DFT results

AlGeSe in No. 166 by r2SCAN+rVV10 => volume 24.2 Å³/atom
C16H22N2O5 in P1 by r2SCAN+rVV10 => hole mass (at 16° from b) 4.6 m_e, hole mass (at 18° from a) 10 m_e
Fr2NaGdF6 in No. 225 by r2SCAN with spin–orbit coupling => orbital moments (spins along a, Gd) 0.011 μB
La2NiPt in P21/m by r²SCAN => permittivity at 633 nm (ε1) -2.7, permittivity at 633 nm (ε2) 20
La2Au2Sn in P4/mbm by HSE06 => calculated band gap 0.00 eV
Mg2PdAg in No. 225 by r²SCAN (remark: metallic, and in good metals electrons carry most of the heat) => electronic thermal conductivity by Wiedemann Franz at 300 K 180 W/(m K), bulk over shear modulus 2.61, longitudinal sound speed 4.49 km/s, transverse sound speed 2.26 km/s, mean sound speed 2.54 km/s, Debye temperature 295 K, minimum lattice thermal conductivity 0.76 W/(m K)
Sc4Ir2Cu in R-3m by r²SCAN => energy of formation -0.79 eV/atom
LiPuOSe in No. 129 by r²SCAN => mean electron mass 3.80 m_e
NbAgIn2 in No. 123 by r²SCAN => resistivity times mean free path along worst axis 23.1 ×10⁻¹⁶ Ω m²
Ca3SiO4Cl2 in No. 14 by r²SCAN => energy of formation -3.16 eV/atom
Li2HP3O9 in No. 1 by HSE06 => calculated least direct gap 7.87 eV, calculated band gap with spin-orbit coupling 7.84 eV
CoRh2Ir in No. 119 by r²SCAN => plasma frequency 5.97 eV, rms Fermi velocity 4.96 ×10⁵ m/s, resistivity times mean free path 7.42 ×10⁻¹⁶ Ω m², lowest plasma frequency 5.69 eV, highest plasma frequency 6.11 eV, resistivity times mean free path along best axis 7.41 ×10⁻¹⁶ Ω m²
Sr2FeGeN in No. 11 by r²SCAN => field gradient Vzz (Fe) 0.61 ×10²¹ V/m², field gradient's asymmetry (Fe) 0.24, field gradient Vzz (Ge) 5.99 ×10²¹ V/m², field gradient's asymmetry (Ge) 0.35, quadrupole coupling size (Ge) 28.4 MHz, highest NQR line (Ge) 4.69 MHz
Rb4Zr6CCl18 in No. 12 by r2SCAN+rVV10 => elastic constant (C44) 1.1 GPa, elastic constant (C55) 6.9 GPa, elastic constant (C66) 3.2 GPa, elastic constant (C15) 2.0 GPa, elastic constant (C25) -0.6 GPa, elastic constant (C35) 0.1 GPa
La2Ni4RhGe3 in No. 115 by r²SCAN => mean Bader basin volume (La) 20.3 Å³, mean Bader basin volume (Ni) 14.3 Å³, mean Bader basin volume (Rh) 18.6 Å³, mean Bader basin volume (Ge) 17.8 Å³
CaAuCdIn in No. 36 by r²SCAN => unscreened plasma energy of free electrons 4.57 eV, least unscreened plasma energy over polarisations 3.86 eV, lowest plasmon 9.13 eV, plasmonic quality −ε1/ε2 at 633 nm 0.03, sunlight absorbed by an opaque piece 38 %, daylight through a 10 nm film 21 %
Sr2MgCl6 in No. 14 by r2SCAN+rVV10 => volume 24.9 Å³/atom
Ba3Pd2Au4 in C2/m by r²SCAN => mean interband ε2 from 800 to 2500 nm 11
C20H26CdN4O12S2 in No. 2 by r2SCAN+rVV10 => nearest neighbours (H–O) 0.97 Å, nearest neighbours (N–H) 1.06 Å, nearest neighbours (H–C) 1.08 Å, nearest neighbours (N–C) 1.34 Å, nearest neighbours (C–C) 1.38 Å, nearest neighbours (O–S) 1.48 Å
RbLiTeS3 in No. 63 by r2SCAN+rVV10 => nearest neighbours (Li–S) 2.38 Å, nearest neighbours (Te–S) 2.68 Å, nearest neighbours (Rb–S) 3.31 Å
SrLuAgS3 in No. 12 by HSE06 => calculated least direct gap 1.86 eV, calculated band gap with spin-orbit coupling 1.81 eV
MnCoSi2 in No. 123 by r²SCAN => mean Bader basin volume (Mn) 10.3 Å³, mean Bader basin volume (Co) 11.1 Å³, mean Bader basin volume (Si) 10.0 Å³
Sc3Pd3In2Sn in No. 38 by r²SCAN => field gradient Vzz (In) 8.59 ×10²¹ V/m², field gradient's asymmetry (In) 0.76, quadrupole coupling size (In) 160 MHz, highest NQR line (In) 25.4 MHz, field gradient Vzz (Sn) 12.9 ×10²¹ V/m², field gradient's asymmetry (Sn) 0.40
La2NiCuC in No. 123 by r²SCAN => states at the Fermi level 0.83 per eV per atom